Task: estimate the r2SCAN result for ZnGa2STe2Se (P1) (+0.8% biaxial strain in the (100) plane).
Answer: strain energy 0.787 meV per atom and mean in-plane stress σ_∥ (positive = tensile) 0.581 GPa